monolayer LaOCl stacked on monolayer SnSe2 was studied in r2SCAN+rVV10, where its binding energy between the layers equals 11.0 meV/Å^2, its interfacial distance equals 3.38 Å and its interface dipole Δ equals -0.0712 eV.